Computed values

Compound & Method & Remark & Result & experimental value \\
\hline
hexagonal Ho(10$\bar{1}$0)/cubic LaAlO$_{3}$(110) Schottky contact & r2SCAN+rVV10 with HSE06 band edges & this method failed a lab check: a barrier's change between two metals on one substrate; 4f levels left out & electron Schottky barrier 0.31 eV; hole Schottky barrier 4.55 eV & - \\
BaSnO$_{3}$/Y$_{0.5}$Bi$_{0.5}$Al$_{0.25}$Lu$_{0.75}$O$_{3}$ heterojunction, coherently strained to (001)-oriented Y$_{0.5}$Bi$_{0.5}$Al$_{0.25}$Lu$_{0.75}$O$_{3}$ & a dielectric-dependent hybrid with spin–orbit coupling & - & VBO (BaSnO$_{3}$ − Y$_{0.5}$Bi$_{0.5}$Al$_{0.25}$Lu$_{0.75}$O$_{3}$) -1.755 eV; calculated energy gap of BaSnO$_{3}$ 3.617 eV; calculated energy gap of Y$_{0.5}$Bi$_{0.5}$Al$_{0.25}$Lu$_{0.75}$O$_{3}$ 4.040 eV & - \\
rhombohedral Ti$_{5}$Al$_{2}$C$_{3}$(0001) deposited on tetragonal AgAlS$_{2}$(110) & r2SCAN+rVV10 & this method failed a lab check: work of separation & interfacial work of separation 2.84 J/m2 & - \\
cubic AuZn(110)/monoclinic HfSe$_{3}$(001) Schottky contact & r2SCAN+rVV10 with HSE06 band edges & this method failed a lab check: a barrier's change between two metals on one substrate & electron Schottky barrier 0.20 eV; hole Schottky barrier 0.62 eV & - \\
cubic GaAs(110) deposited on tetragonal AlGaAs$_{2}$(112) [zincblende (110)], coincidence cell 2 & r2SCAN+rVV10 with HSE06 band edges & not checked against measurements & VBO (GaAs − AlGaAs$_{2}$) 0.29 eV; CBO (GaAs − AlGaAs$_{2}$) -0.15 eV & the interface of GaAs with Ga0.5Al0.5As: valence band offset = 210 meV (GaAs's edge is the higher, deduced from modulation-doped p-channel heterojunction) \\
chalcopyrite ZnSnSb$_{2}$(110) deposited on tetragonal InGaSb$_{2}$(100) [zincblende (110)] & HSE06 hybrid DFT & not checked against measurements & VBO (ZnSnSb$_{2}$ − InGaSb$_{2}$) 0.00 eV; CBO (ZnSnSb$_{2}$ − InGaSb$_{2}$) 0.25 eV & - \\
I-42d CuInSe2(110) on I-42d CdGeAs2(110) & r2SCAN+rVV10 & - & interfacial work of separation 1.20 J/m2; shortest interatomic distance across the interface 2.36 angstrom; interface dipole 0.10 eV & - \\
ScIn$_{3}$ in contact with O-terminated diamond(110) & r2SCAN with HSE06 band edges & this method failed its lab check & electron Schottky barrier 4.38 eV; hole Schottky barrier 0.92 eV & - \\